DFT results

Compound; Case; Method; Remark; Result
pristine (0001) facet of α-phase Al₂O₃; O atom (bonded to N, and to Al of the surface) of intact adsorbed N2O, adsorption density 0.73 nm⁻²; r2SCAN ΔSCF on r2SCAN+rVV10 geometries; not checked against measurements; initial-state part of the O 1s shift (relative to O bonded to N in gaseous N2O) 1.55 eV
dried amorphous SiO₂ substrate with exposed, strained silicon sites and 1.4 × 10¹⁴ free OH groups per cm²; "O atom (bonded to H and C; donating an H bond to O) of intact adsorbed CF3COOH, adsorption density 0.69 nm⁻²"; r2SCAN ΔSCF on r2SCAN+rVV10 geometries; "not checked against measurements; one small patch, and a learned potential made the glass; the surface is metastable, as it has a lower form; at best metastable, as a reacted form is lower"; initial-state part of the O 1s shift (relative to O bonded to H and C in gaseous CF3COOH) 1.15 eV